Within r²SCAN, a Si vacancy near the interface of HfO2 on Si(001) (8.5 Å into the Si from interface 2, the lower (001) face of Si against HfO2, at a site bonded to 4 Si) (remark: one site in one model; the same calculation in HSE06 missed its lab check) is found to have a 0/-1 trap level above the silicon valence band edge of 0.49 eV.
Within HISS, B_Si–H complex near the SiO2/Si(001) interface (model 3) (3.5 Å from interface 1 on the Si side) (remark: one site in one model; one charge is only metastable; its depth differs with its charge; the same calculation in HSE06 missed its lab check) is found to have a -1/-2 trap level above the silicon valence band edge of 1.92 eV.
interstitial H near the interfaces of the ZrO2/SiO2/Si(001) structure (1.6 Å deep in a-ZrO2 from interface 3, the 2nd SiO2/ZrO2 interface, bonded to 1 O at q = +1, to 2 Zr at q = -1) was studied in HSE06 (remark: one site in one model; the glass itself may hold the carrier; its depth differs with its charge; this method missed its lab check), where its +1/-1 trap level above the silicon valence band edge equals 0.69 eV, its energy from the +1/-1 defect level up to the conduction band minimum of silicon equals 0.44 eV, its defect level (+1/-1) above EV of a-ZrO2 equals 3.96 eV, its separation between the amorphous ZrO2 conduction-band edge and the +1/-1 trap level, EC − Et equals 1.10 eV, its defect level (+1/-1) above EV of a-SiO2 equals 4.54 eV and its separation between the amorphous SiO2 conduction-band edge and the +1/-1 trap level, EC − Et equals 2.93 eV.
Within TASK, N substituting for Si near the interface between Si3N4 and Si(001) (2.1 Å from interface 1 on the Si side) (remark: one site in one model; includes a wider rearrangement of the stack; the same calculation in HSE06 missed its lab check) is found to have a +1/0 trap level above the silicon valence band edge of 0.28 eV and a 0/-1 trap level above the silicon valence band edge of 0.79 eV.